Simulation summary

Crystal & Space group & Functional & Formation enthalpy [eV per atom] & measured \\
\hline
Ta$_5$Al$_4$ & P6$_3$/mcm, no. 193 & r2SCAN & -0.24 & - \\
Ba4Mg3 & I4/mmm & r2SCAN & 0.00 & - \\
SrRh$_2$(SeO$_3$)$_4$ & P2/m, no. 10 & r2SCAN & -1.17 & - \\
MgAg$_6$Zn$_{12}$ & R$\bar{3}$m, no. 166 & r2SCAN & -0.02 & - \\
CdI$_2$ (cadmium(II) iodide) & P3m1, no. 156 & r²SCAN+rVV10 & -0.71 & CdI2 (CdI2 type, P-3m1): formation enthalpy -203 kJ/mol \\
RbCuCrTeSeS & P2$_1$/m, no. 11 & r2SCAN & -0.82 & - \\
SrLa$_8$Co$_4$ & I4/m, no. 87 & r2SCAN & 0.03 & - \\
SmNi4Si & Cmmm, #65 & r2SCAN & -0.56 & - \\
ordered Sr$_{0.5}$Ca$_{0.5}$Ni$_2$Si & P$\bar{6}$m2, no. 187 & r2SCAN & -0.52 & - \\
MnCuZnGa & F$\bar{4}$3m, no. 216 & r2SCAN & -0.10 & - \\
Ag3SbS3 & P21/c & r2SCAN & -0.22 & Ag3SbS3 (R3c): formation enthalpy -141 kJ/mol (298 K, EMF) \\
C$_6$H$_6$BrN$_5$ & P2$_1$, no. 4 & r²SCAN+rVV10 & 0.01 & - \\
Ag$_2$GeSbTe$_4$ & P2/m, no. 10 & r²SCAN+rVV10 & -0.08 & - \\
YCoSn$_3$ & Cmmm, no. 65 & r2SCAN & -0.32 & - \\
C$_{20}$H$_{14}$MnO$_{10}$ & P$\bar{1}$, no. 2 & r²SCAN+rVV10 & -0.50 & - \\
ZrCl$_3$ (zirconium trichloride) & C2/m, no. 12 & r²SCAN+rVV10 & -2.11 & ZrCl3 (phase not stated): formation enthalpy -179 kcal/mol (single crystal, 298.15 K) \\
Cs3Ag2PbBr9 & P-3m1 & r²SCAN+rVV10 & -1.21 & - \\
Y$_3$Ru$_4$Ga$_4$ & Immm, no. 71 & r2SCAN & -0.48 & - \\
Sc$_4$PdGa$_2$Al & R$\bar{3}$m, no. 166 & r2SCAN & -0.66 & - \\
La$_6$As$_2$P$_3$Te & C2/m, no. 12 & r²SCAN+rVV10 & -1.86 & - \\
MnC4N6 & Pnnm & r2SCAN & 0.18 & - \\
Au2Zn8Sn & C2/m & r2SCAN & 0.01 & - \\
C$_7$H$_{16}$N$_6$O$_3$ & P$\bar{1}$, no. 2 & r²SCAN+rVV10 & -0.33 & - \\
Ra$_2$ScO$_3$Cl & P4/nmm, no. 129 & r2SCAN & -3.19 & - \\
Nb$_8$Fe$_2$PdSb$_4$ & I$\bar{4}$2m, no. 121 & r2SCAN & -0.27 & - \\
TaVSb$_4$ & Cm, no. 8 & r2SCAN & -0.13 & - \\
Ba$_2$CdBiSb & Cmc2$_1$, no. 36 & r²SCAN+rVV10 & -1.01 & - \\
Cu$_2$Au$_3$Ga & Cmmm, no. 65 & r2SCAN & -0.07 & - \\
SrAgSn$_2$ & Cmcm, no. 63 & r2SCAN & -0.46 & - \\
Ta$_4$Nb$_4$Au & I4/mmm, no. 139 & r2SCAN & -0.07 & - \\
Ca$_2$In$_3$Sn & Pmm2, no. 25 & r2SCAN & -0.47 & - \\
Na2Bi2PaSe6 & C2/m & r²SCAN+rVV10 & -1.05 & - \\